Calculated properties

When a gallium atom occupying a gold lattice site (Ga_Au) in Sc₂AuAg₃ (P4mm) (1 of 4 replaced) is calculated with r2SCAN+SOC (remark: doubtful), the substitutional energy is 0.79 eV.
When a gallium atom occupying a copper lattice site (Ga_Cu) in orthorhombic Cu₂ZnSiS₄ (1 of 8 replaced) is calculated with HSE06, the substitutional energy is 1.75 eV.
We ran vdW-DF-cx on a tellurium atom occupying a sulfur lattice site (Te_S) (site 3 of 5) in MgZn₇S₅Se₃ (Cm) (1 of 10 replaced) (remark: doubtful: it includes the strain energy of another functional's geometry) and found that its substitutional energy is 1.26 eV.
We ran LDA on a bromine atom occupying a sulfur lattice site (Br_S) in Mg₄STe₃ (Pmn2₁) (1 of 4 replaced) (remark: doubtful: it includes the strain energy of another functional's geometry) and found that its substitutional energy is 1.86 eV.
When an indium atom occupying an aluminum lattice site (In_Al) in CaMgPt₂Al₂ (P3̄m1) (1 of 12 replaced) is calculated with r²SCAN, the substitutional energy is 0.48 eV.
When a gallium atom occupying a zinc lattice site (Ga_Zn) (11-fold site) in Ir₂AuZn₄ (Cmmm) (1 of 16 replaced) is calculated with r2SCAN+SOC (remark: doubtful: it includes the strain energy of another functional's geometry), the substitutional energy is -0.40 eV.
We ran r2SCAN+D3(BJ) on Na substituting for Rb (next to 4 Au and 2 Br) in Rb3AuBr2 (I4/mmm) (1 in 15) and found that its substitutional energy is 0.55 eV.
We ran HSE06 on a platinum atom occupying a silver lattice site (Pt_Ag) (13-fold site) in AgCu₂ (C2/m) (1 of 12 replaced) and found that its substitutional energy is -0.53 eV.
When Li substituting for Ag (6-fold site) in Zr3Ag3S8 (R-3m) (1 in 6) is calculated with TM (remark: doubtful: it includes the strain energy of another functional's geometry), the substitutional energy is -2.36 eV.
When a silver atom occupying a platinum lattice site (Ag_Pt) in LaPtPdGa₂ (Cmme) (1 of 6 replaced) is calculated with MACE-MPA-0 (machine-learned potential) (remark: doubtful), the substitutional energy is 1.77 eV.
When Zn substituting for W in WAs2 (C2/m) (1 in 12) is calculated with r²SCAN, the substitutional energy is 1.09 eV.
We ran PBEsol on Sb substituting for Te (5-fold site) in CsRbTe3 (Cc) (1 in 18) and found that its substitutional energy is 0.56 eV.
We ran PBEsol on a tellurium atom occupying a sulfur lattice site (Te_S) (next to 1 Sn and 2 Ti) in a sheet of Hf₂Ti₂SnS₁₀ (1 of 30 replaced) and found that its substitutional energy is 0.88 eV.
When a cobalt atom occupying a rhodium lattice site (Co_Rh) in La₂Rh₃Ni (R3̄m) (1 of 12 replaced) is calculated with PBEsol, the substitutional energy is 0.97 eV.
We ran r²SCAN on a bismuth atom occupying a hafnium lattice site (Bi_Hf) in HfTi₃C₃N (R3m) (1 of 4 replaced) and found that its substitutional energy is 8.47 eV.
When an arsenic atom occupying a manganese lattice site (As_Mn) in full-Heusler MnCo₂Sn (1 of 8 replaced) is calculated with PBEsol, the substitutional energy is 0.80 eV.